Simulation summary

Crystal & Case & Functional & Remark & Result \\
\hline
originally bare cubic-phase TaN(100) in which 5.2 N per nm² were replaced by 3 Cl apiece & reaction N(surface) + 3/2 Cl2(g) → 3 Cl(surface) + 1/2 N2(g), 0.77 nm² cell & RPBE//r2SCAN+rVV10 & not checked against measurements; a rebuilt layer, which a real surface needn't reach; r2SCAN+rVV10's magnetism here may be an artefact; the slab may be too thin; the starting surface has a lower form & mean ΔE_rxn from zero up to this coverage -4.31 eV \\
amorphous In-Ga-Zn oxide (In:Ga:Zn = 4:2:3) & Ga atom (bonded to 5 O; 3.76 Å from the defect) at an O vacancy holding one H (charge -1; as H on metal; the missing O was bonded to 2 In and 1 Ga; nearest metals In at 1.8 Å, In at 1.8 Å, Ga at 2.1 Å, In at 3.1 Å and Ga at 3.2 Å) & r²SCAN & such values missed their lab check; a learned potential made the glass; it may ionize in a larger cell; metals trap two of the electrons, and in HSE06 such forms are almost never as stable as charge +1 & nuclear quadrupole coupling constant C_Q of ⁷¹Ga -18.0 MHz; asymmetry ηQ of the quadrupole coupling tensor 0.84 \\
reaction Al(CH3)(Cp)* → Al(Cp)* + CH3* on θ-CuAl2(101) & - & non-spin-polarized r2SCAN+rVV10//rev-vdW-DF2 & the same calculation in rev-vdW-DF2 missed its lab check; these minima needn't be the lowest & Ea,fwd (from the adjacent pre-TS minimum) 0.244 eV; transition-state energy relative to the local minimum just after it on the reaction path 0.830 eV \\
α-Al₂O₃ & Zn_Al-N_O complex, in its lowest form at each charge & DD-r2SCAN & the pair may not be bound; its two charges lie on unlike sites or axes; not checked against measurements & trap level Et − Ev (−1/−2) 5.04 eV; rate of change with pressure of ET − EV for the (-1/-2) level 14 meV/GPa; pressure derivative of the (-1/-2) level depth below the conduction-band minimum 36 meV/GPa \\
Ge interstitial near the interface between HfO₂/SiO₂ and Si₀.₇₅Ge₀.₂₅(001) strained to Si & 2.3 Å into the amorphous SiO2 from interface 4, the lower (001) face of Si0.75Ge0.25 against SiO2, bonded to 3 O at charge +2, bonded to 1 H + 1 O + 1 Si at charge 0 & HSE06 & one site in one model; this method missed its lab check & isotropic Ge-73 hyperfine coupling constant of the atom with the largest spin density, charge state +1 7.3 MHz \\
8-formula-unit perovskite SrZrO₃ supercell with 1 Bi_Sr and 1 K_Sr & lowest arrangement found, stress-free, space group Pm, pseudocubic axes a ≤ b ≤ c & LDA & not checked against measurements; functionals give different space groups & a-axis length 4.044 Å; lattice parameter b 4.055 Å; lattice constant c 4.064 Å; formula-unit volume 66.64 Å³; mean interoctahedral B–X–B bond angle 154.0 deg; maximum angular distortion of the unit cell from 90° 0.7 deg \\
gaseous CuH(vtms) & name: hydrido(vinyltrimethylsilane)copper & G0W0@ωB97X-D3(BJ)//ωB97X-D3(BJ) & not checked against measurements & binding energy of the occupied level numbered 7 from the HOMO, degenerate sets counted once 11.3 eV; binding energy of the occupied level numbered 8 from the HOMO, degenerate sets counted once 11.5 eV; binding energy of the occupied level numbered 9 from the HOMO, degenerate sets counted once 12.5 eV; binding energy of the occupied level numbered 10 from the HOMO, degenerate sets counted once 13.9 eV; binding energy of the occupied level numbered 11 from the HOMO, degenerate sets counted once 14.2 eV; binding energy of the occupied level numbered 12 from the HOMO, degenerate sets counted once 14.6 eV \\
wurtzite AlN co-doped with Ca (8.33% of cation sites) and Zr (8.33% of cation sites) & (0001) film at -2% biaxial strain, one quasi-random Al40Ca4Zr4N48 cell, uniform polarization reversal through the layered hexagonal structure & HSE06 on r2SCAN+rVV10 geometries & not checked against measurements & switching barrier Eb 500.2 meV per formula unit \\
amorphous In-Ga-Zn-O (In:Ga:Zn = 1:3:2) & Ga atom (with a share of the trapped electrons; neighbours O at 1.87, 2.02 and 2.03 Å; nearest metal Zn at 2.43 Å; 2.48 Å from the defect) at interstitial H (charge -1; as a hydroxyl; nearest metals Ga at 2.5 Å, Zn at 2.5 Å, Zn at 2.6 Å, Ga at 2.7 Å and In at 2.9 Å) & r²SCAN & such values missed their lab check; a learned potential made the glass; metals trap two of the electrons, and in HSE06 such forms are almost never as stable as charge +1; includes a lasting rearrangement of the glass & nuclear quadrupole coupling constant C_Q of ⁷¹Ga -41.3 MHz; asymmetry ηQ of the quadrupole coupling tensor 0.08 \\
clean (0001) surface of β-Si₃N₄ & surface Si atom (bonded to 4 N; 0.2 Å below the adsorbate-free surface's top heavy atom) beside reacted SF6 (split into F2S (on N) and 4 × F (on Si)), coverage 0.67 per nm² & r2SCAN ΔSCF on r2SCAN+rVV10 geometries & its lab check passed, but had no case like this; the surface is metastable, as it has a lower form; other products may be lower & Si 2p3/2 binding energy (referenced to the vacuum level of the adsorbate-free surface, calibrated to one measured line) 107.03 eV; XPS chemical shift of Si 2p3/2 from the substrate component 0.22 eV; initial-state component of the Si 2p3/2 binding energy shift with respect to the substrate line 0.03 eV; core-hole screening contribution to the Si 2p3/2 BE shift relative to the substrate signal 0.19 eV \\
monoclinic HfO₂ & W_Hf-Sc_Hf complex, charge 0, spin 1/2, about C1 symmetry, nucleus: Sc with 7 O at 2.05 to 2.31 Å, part of the defect, 3.26 Å from the atom with the most spin & r2SCAN on HSE06 geometries & transition-metal guests' couplings missed their lab check & isotropic ⁴⁵Sc hyperfine coupling constant A_iso 9.21 MHz; b(⁴⁵Sc) (where A∥ = a + 2b) 0.94 MHz \\
α-AlF3(01-12) at its fivefold site & ligand transfer F* + SiCl4 → Cl* + SiFCl3, which hands Cl to a top Al atom (originally bonded to 5 F; already with 1 Cl in place of as many F), 1.92 nm² cell & HSE06-D3(BJ)//r2SCAN+rVV10 & r2SCAN+rVV10 missed its lab check on barriers; a more strongly bound state lies off this path; other bonds change too; the barrier may be largely the molecule's release from another site; the ligand ends on another atom & overall activation barrier including product desorption (maximum energy increase from any state to a subsequent one) 0.67 eV \\
amorphous oxide of Ga and Zn in the atomic ratio 2:1 & O atom (neighbours Ga at 1.85 Å (which has 4 O), Ga at 1.93 Å (3 O), Zn at 2.08 Å (4 O); 3.7 Å from the defect) at an O vacancy holding one H (charge -1; as H on metal; the missing O was bonded to 2 Ga and 1 Zn; nearest metals Ga at 1.8 Å, Ga at 1.9 Å, Ga at 3.1 Å, Ga at 3.1 Å and Zn at 3.3 Å) & LAK on r2SCAN geometries & such values missed their lab check; a learned potential made the glass; metals trap two of the electrons; the sign means little, as η is near 1 & nuclear quadrupole coupling constant C_Q of ¹⁷O 5.34 MHz; asymmetry ηQ of the quadrupole coupling tensor 0.98 \\
tetragonal TiSrO₃ & V_O-Al_Ti complex, charge +2, spin 1/2, on the O site with 4 Sr and 2 Ti at a mean 2.49 Å, about C1 symmetry, nucleus: Al with 5 O at 1.78 to 1.85 Å, part of the defect, 1.84 Å from the atom with the most spin & r2SCAN on HSE06 geometries & some of the distortion may be the host's own; the isotropic part lacks core polarization & ²⁷Al isotropic hyperfine coupling constant -27.2 MHz; b(²⁷Al) = (A∥ − A_iso)/2 -0.74 MHz \\
amorphous oxide of In and Zn in the atomic ratio 2:1 & Zn atom (bonded to 4 O at 1.97 to 2.01 Å), defect-free, quenched sample 6 & r²SCAN & such values missed their lab check; a learned potential made the glass & C_Q(⁶⁷Zn) -15.8 MHz; asymmetry ηQ of the quadrupole coupling tensor 0.26 \\
vitreous Ta₃N₅ & reaction Ta-N + H2 → Ta-H + H-N of one molecule with one Ta-N bond, at one 2.15 Å bond picked as typical, with the attacked Ta bonded to 6 N, and the leaving N to 4 Ta at angles of 77°, 103° and 163° to the bond & r2SCAN+rVV10 & barely checked against measurements; a learned potential made the glass; probably about 0.2 eV too low, to judge by coupled cluster on molecules; the search is unsure in glasses with a metal; the attacked bond doesn't fully break & energy of the transition state with respect to the separated reactants (free molecule and glass) 1.77 eV \\